[r2SCAN+rVV10 on r2SCAN geometries] initially bare Ge(100), with buckled dimers (p(2×2)), then modified (added HBr: 3.1 per nm²), recoil ejection of Br from the surface, kick along the outward normal to the Br atom, which has 1 Br-Ge bond to the surface and is outermost, 1.28 nm² cell at 0 K (remark: the same calculation in r2SCAN missed its lab check on differences between elements' cohesive energies): energy cost of removing a neutral bromine atom with all atomic positions fixed = 3.40 eV
[r²SCAN] (111)-oriented copper with 6.1 × 10¹⁴ fluorine atoms/cm² added to its bare surface, recoil ejection of F from the surface, outermost F atom with 3 F-Cu bonds to the surface, recoil along the outward surface normal, 0.66 nm² cell, 0 K (remark: this method missed its lab check on differences between elements' cohesive energies): energy cost of removing a neutral fluorine atom with all atomic positions fixed = 4.02 eV
[r²SCAN] reconstructed bare m-HfO₂ (001), with O swapped for 2 F at 11.4 nm⁻², recoil ejection of HfF from the surface, HfF with its bridging ligands kicked collectively along the outward normal, 2 Hf–O + 4 Hf–F + 1 F–Hf bonds to the surface, Hf depth 1.22 Å below the top atom, cell area 1.06 nm², 0 K (remark: not checked against measurements): frozen-fragment dissociation energy for loss of neutral HfF = 22.33 eV
[RPBE on r2SCAN geometries] Si(110), with one H on each top Si atom, then modified (added HF: 0.8 per nm²), recoil ejection of F from the surface, kick along the outward normal to the F atom, which has 1 F-Si bond to the surface and is outermost, 1.25 nm² cell at 0 K (remark: the same calculation in r2SCAN missed its lab check on differences between elements' cohesive energies): energy cost of removing a neutral fluorine atom with all atomic positions fixed = 5.83 eV
[PBEsol on r2SCAN geometries] OH-terminated a-SiO₂, reconstructed, then dosed with HCl at 0.7 nm⁻², recoil ejection of H from the surface, kick along the outward normal to the H atom and not to its ligands, which has 1 H-Cl bond to the surface or its ligands and lies 0.71 Å below the highest atom, 1.45 nm² cell at 0 K (remark: not checked against measurements; a learned potential made the glass): energy cost of removing a neutral hydrogen atom with all atomic positions fixed = 5.02 eV